With r²SCAN, we obtain for the intermetallic Ba2ZnGa(10-1) surface (space group #11) a work function of 1.84 eV. With r²SCAN, we obtain for the (010) facet of TaGe (tantalum germanide) (space group #63) a work function of 4.15 eV. With r²SCAN, we obtain for the intermetallic Pd4Ag3(017) surface (space group #71) a work function of 4.91 eV. Calculations on the alpha-Pt2Si(112) surface with r²SCAN yield a work function of 5.25 eV. Experiment gives Pt2Si (I4/mmm) a work function of 5.6 eV (approximate mid-value of reported values). With r²SCAN, we obtain for the (10-12) surface of NiAs-type NbS (space group P63/mmc) a work function of 3.62 eV. With r2SCAN+rVV10, we obtain for the La6As5Te(131) surface (space group #12) a work function of 3.19 eV. Calculations on the intermetallic Nd2CuSn6(151) surface (space group #65) with r²SCAN yield a work function of 3.96 eV. Calculations on the intermetallic Zr3Ti2Al3(10-12) surface (space group #193) with r²SCAN yield a work function of 4.06 eV. With r²SCAN, we obtain for the intermetallic Zr2Nb2Rh(110) surface (space group #139) a work function of 4.13 eV. With r²SCAN, we obtain for the intermetallic YRh5(11-20) surface (space group #191) a work function of 4.28 eV. With r²SCAN, we obtain for the (100) surface of TaNb5C4 (space group C2/m) a work function of 4.21 eV. Calculations on the (001) facet of V6O13 (vanadium oxide) (space group #5) with r²SCAN yield a work function of 5.20 eV. Calculations on the intermetallic BaNi2Cd(001) surface (space group #51) with r²SCAN yield a work function of 2.56 eV. Calculations on the (210) facet of V5Si4 (vanadium silicide) (space group #92) with GGA-PBEsol yield a work function of 4.48 eV. Calculations on the (101) surface of ZrPtSi (space group Pnma) with GGA-PBEsol yield a work function of 3.71 eV. With GGA-PBEsol, we obtain for the MgZn2-type ZrTc2(10-10) surface a work function of 3.89 eV. Calculations on the (100) facet of CaPtSi3 (calcium platinum silicide) (space group #107) with r²SCAN yield a work function of 4.13 eV. With r²SCAN, we obtain for the (001) surface of La5IrSe4 (space group I4/m) a work function of 2.80 eV. With r²SCAN, we obtain for the intermetallic ScPd2Sn2(103) surface (space group #59) a work function of 4.04 eV. Calculations on the (100) facet of TaS3 (tantalum sulfide) (space group #12) with r²SCAN yield a work function of 4.65 eV. With r²SCAN, we obtain for the (0001) surface of SrCu4As2 (space group R-3m) a work function of 2.38 eV. With r2SCAN+rVV10, we obtain for the intermetallic TaCu(102) surface (space group #129) a work function of 4.51 eV. With r²SCAN, we obtain for the rock-salt ZrB(311) surface (space group #225) a work function of 2.83 eV. Experimentally, ZrB (Fm-3m) has a work function of 4.5 eV. With r²SCAN, we obtain for the (001) surface of V5AlC2 (space group Immm) a work function of 4.46 eV.